Compound & Symmetry & System & Method & Result \\
\hline
tetragonal Ti5S4 & I4/m & Se dopant on a S site, 1-in-12 replacement & vdW-DF-cx & density of states within about 0.4 eV of the Fermi level 0.766 states/eV per atom \\
tetragonal ZrPd5Zn4 & P4/mmm & (101) slab, 11.8 Å thin film & SevenNet-0 (machine-learned potential) & surface energy 1.36 J/m² \\